{"formula": "Ru/Si-terminated CsCl-type RuSi(110) precovered with 14.4 Si per nm², with RuO4 adsorbed", "case": "cell cross-section 0.97 nm^2", "xc": "rev-vdW-DF2", "remark": "the surface itself rearranges; the layer rearranges into a higher form than its reference, and a lower one may exist; it may split as it lands", "net QTAIM charge on the adsorbate [e]": -5.31, "adsorption-induced work function shift Δφ [eV]": 0.60, "highest harmonic vibrational frequency of the adsorbate [cm-1]": 720}
{"formula": "amorphous In-Ga-Zn-O (In:Ga:Zn = 1:4:1)", "case": "O atom (bonded to 2 Ga and 1 Zn; 3.59 Å from the defect) at interstitial H (charge -1; as H on metal; nearest metals Ga at 1.7 Å, Zn at 1.9 Å, Zn at 2.6 Å, Ga at 3.1 Å and Ga at 3.3 Å)", "xc": "r2SCAN", "remark": "not checked against measurements; a learned potential made the glass; usually not the lowest form at this charge; without the cell's charged background, about 0.2 eV higher per unit of positive charge; with the core hole its sign may differ", "initial-state contribution to the O 1s binding energy shift from the average over O atoms in the defect-free film [eV]": 0.23, "O 1s binding energy shift in the initial-state approximation, relative to the same atom without the defect [eV]": 0.00}